Calculated properties

With B2GP-PLYP-D3(BJ)//ωB97X-D3(BJ), we obtain for the gas-phase dissociation MgCp2(OH2) → MgCp2 + H2O (remark: not checked against measurements) a bond dissociation energy at 0 K of 0.23 eV. Calculations on the reaction Zr-O-H* + Ti(OMe)4 → Zr-O-Ti(OMe)3* + MeOH (next cycle's ligand exchange; following O-H* + ZrCl4 → O-ZrCl3* + HCl and then O-ZrCl3* + H2O → O-ZrCl2(OH)* + HCl and then O-ZrCl2(OH)* + H2O → O-ZrCl(OH)2* + HCl and then O-ZrCl(OH)2* + H2O → O-Zr(OH)3* + HCl; the grafted Zr is bonded to one O and one OH of the surface) on α-cristobalite SiO$_{2}$(101) at a hydroxyl coverage of 4.9 nm⁻² (one OH per silanol Si) (cell area 1.63 nm²) with HSE06-D3(BJ)//r2SCAN+rVV10 (remark: r2SCAN+rVV10 missed its lab check on barriers) yield an activation barrier (from the adsorbed state) of 0.84 eV, a transition-state energy (relative to the separated reactants) of -1.13 eV, a reverse barrier (from the adsorbed products) of 0.84 eV and an overall barrier (largest rise from any state to a later one, desorption included) of 1.14 eV.